First-principles data

1. triclinic C₄H₆O₂S₂ (P1̄), P = 6 GPa: rVV10 calculated energy gap 2.13 eV
2. GdVO4 (P2/c), on the lattice of GdTaO4: HSE06 calculated energy gap 3.39 eV
3. rhombohedral Al₄B₃Sb₃As₄ (R3m): vdW-DF-C09 calculated energy gap 0.00 eV
4. trigonal ordered Sr₀.₂₅Ca₀.₇₅Cu (P3m1), uniaxially strained by +1% along [11̄00]: HSEsol calculated energy gap 0.00 eV
5. orthorhombic Li₂CuTaSe₂S₂ (Fmm2): GW (G₀W₀@HSE06) calculated energy gap 2.29 eV
6. MgTaRu2 (P4/mmm): GGA-PBEsol calculated energy gap 0.00 eV
7. chalcopyrite CdSnAs₂, +3% biaxial strain parallel to (001): TPSS calculated energy gap 0.00 eV; vs lab value: unstrained CdSnAs2 (chalcopyrite, I-42d): band gap 0.26 eV (0 K)
8. orthorhombic La₂BiAsO₄Te₂ (Amm2): HSE06 calculated energy gap 0.77 eV
9. RuIn3 (P42/mnm), -0.5% uniaxial strain along [100]: HSE06 calculated energy gap 0.57 eV
10. tetragonal Sr₂PtCoSi₂ (P4̄m2): HSE06 calculated energy gap 0.00 eV
11. AuS2TaO7 (Cmcm): rev-vdW-DF2 calculated energy gap 1.35 eV
12. orthorhombic Au₂CdGeS₄ (Pmn2₁), keeping the Au₂ZnGeS₄ lattice: r²SCAN calculated energy gap 1.29 eV
13. triclinic Ag₃AuHg₂O₈ (P1̄): HSE06 (remark: doubtful: two programs disagree under PBEsol) calculated energy gap 1.96 eV
14. tetragonal CdSnZn₂Te₄ (I4̄), -0.75% biaxial strain parallel to (001): CAM-B3LYP calculated energy gap 3.14 eV
15. NaBa4Ta3O12 (Im-3m), +4.5% shear strain between [110] and [001]: HSE06 calculated energy gap 4.49 eV
16. cubic Ba₄Fe (Pm3̄m): HSE06 calculated energy gap 0.00 eV